First-principles data

Compound & Space group & Method & Share of the lattice thermal conductivity that is tunnelling between modes at 300 K by the Boltzmann equation in r2SCAN [%] & Ratio of the best direction's lattice thermal conductivity to the worst's at 300 K by the Boltzmann equation in r2SCAN & Lattice thermal conductivity in its worst direction at 300 K by the Boltzmann equation in r2SCAN [W/(m K)] & Mean width of the phonons, as a share of their frequency, at 300 K by the Boltzmann equation in r2SCAN [%] & Mean lattice thermal conductivity at 300 K by the Boltzmann equation in r2SCAN [W/(m K)] \\
\hline
barium tungsten oxide (Ba2WO5) & Pnma & Boltzmann equation in r2SCAN & 30.63 & 2.17 & 1.05 & 4.25 & 1.49 \\